Computed values

CsBSe3 [P21/c], -2% uniaxial strain along [010] | MACE-MPA-0+D3(BJ) (machine-learned potential) | energy relative to the unstrained cell 0.692 meV/atom | uniaxial stress, positive in tension -0.387 GPa
TiTaVSi6 [No. 3], +2% biaxial strain in the (100) plane | PET-MAD-S 1.6 (machine-learned potential) | energy relative to the unstrained cell 13.05 meV/atom | mean in-plane stress, positive in tension 7.411 GPa
InS [No. 58], +3% shear strain between [100] and [001] | MACE-MPA-0 (machine-learned potential) (remark: doubtful: it relaxed to a cell whose proportions differ from the given one's by over 8%) | energy relative to the unstrained cell 0.847 meV/atom | shear stress 0.364 GPa
KLiSe [No. 129], +1.6% uniaxial strain along [100], other dimensions held | PBEsol | energy relative to the unstrained cell 0.860 meV/atom | uniaxial stress, positive in tension 0.807 GPa
TaNbV2O10 [No. 6], +2.4% biaxial strain in the (100) plane | PET-OMAD-S (machine-learned potential) | energy relative to the unstrained cell 13.80 meV/atom | mean in-plane stress, positive in tension 6.169 GPa
VHfS2Se2, sheet, +1.5% biaxial strain in its plane | MACE-MPA-0 (machine-learned potential) | energy relative to the unstrained cell 3.584 meV/atom | mean in-plane stress, positive in tension 1.036 N/m
Al2PAs [R3m], +3% uniaxial strain along [0001] | r²SCAN | energy relative to the unstrained cell 8.828 meV/atom | uniaxial stress, positive in tension 4.391 GPa
NbP [I41md], -3% uniaxial strain along [110], other dimensions held | PBEsol | energy relative to the unstrained cell 21.92 meV/atom | uniaxial stress, positive in tension -15.31 GPa
Ta3Nb2C5 [No. 12], +1% biaxial strain in the (001) plane | MACE-MPA-0 (machine-learned potential) | energy relative to the unstrained cell 4.871 meV/atom | mean in-plane stress, positive in tension 6.787 GPa
Cs3BrI2 [No. 12], +1% biaxial strain in the (010) plane | SevenNet-l3i5+D3(BJ) (machine-learned potential) | energy relative to the unstrained cell 0.602 meV/atom | mean in-plane stress, positive in tension 0.206 GPa
TaNbAsP [Imm2], -1% biaxial strain in the (001) plane | MACE-MPA-0 (machine-learned potential) | energy relative to the unstrained cell 4.138 meV/atom | mean in-plane stress, positive in tension -4.096 GPa
Co2NiSi6 [P-3m1], +1.2% biaxial strain in the (11-20) plane | MACE-MPA-0 (machine-learned potential) | energy relative to the unstrained cell 3.585 meV/atom | mean in-plane stress, positive in tension 3.539 GPa